Computed values

1. WN (tungsten mononitride) in Pm-3m, cubic, solute In atoms, Δμi ≤ 0 and vacancy E_f ≥ 0 as the only bounds on the rich limits, no limits from other compounds: DFT (r2SCAN) (remark: not checked against measurements) equilibrium activation energy for diffusion by the interstitial mechanism, relative to its most stable site (W-rich limit) 6.23 eV, equilibrium activation energy for diffusion by the interstitial mechanism, relative to its most stable site (N-rich limit) 7.19 eV
2. Zr (zirconium) in P6_3/mmc, hexagonal, solute Zn atoms: optB86b-vdW on r²SCAN geometries (remark: the same calculation in r2SCAN missed its lab check; this route is in doubt) equilibrium interstitial diffusion activation energy Q, measured from its lowest-energy site 2.14 eV
3. TiC in Fm-3m, dissolved In, rich limits set by the pure elements or spontaneous vacancies, ignoring other compounds: PBEsol on r²SCAN geometries (remark: not checked against measurements) equilibrium activation energy for diffusion by the interstitial mechanism, relative to its most stable site (Ti-rich limit) 8.29 eV, equilibrium activation energy for diffusion by the interstitial mechanism, relative to its most stable site (C-rich limit) 8.36 eV
4. Ta2N (tantalum heminitride) in P-31m, trigonal, solute Mg atoms, Δμi ≤ 0 and vacancy E_f ≥ 0 as the only bounds on the rich limits, no limits from other compounds: PBEsol on r²SCAN geometries (remark: not checked against measurements) equilibrium activation energy for diffusion by the interstitial mechanism, relative to its most stable site (Ta-rich limit) 8.00 eV, equilibrium activation energy for diffusion by the interstitial mechanism, relative to its most stable site (N-rich limit) 9.59 eV
5. Ta in Im-3m, dissolved Pd: DFT (r2SCAN) (remark: this method missed its lab check) equilibrium interstitial diffusion activation energy Q, measured from its lowest-energy site 4.19 eV
6. W2C (tungsten semicarbide) in P-31m, trigonal, solute Cd atoms, Δμi ≤ 0 and vacancy E_f ≥ 0 as the only bounds on the rich limits, no limits from other compounds: optB86b-vdW on r²SCAN geometries (remark: not checked against measurements) equilibrium activation energy for diffusion by the interstitial mechanism, relative to its most stable site (W-rich limit) 5.53 eV, equilibrium activation energy for diffusion by the interstitial mechanism, relative to its most stable site (C-rich limit) 5.61 eV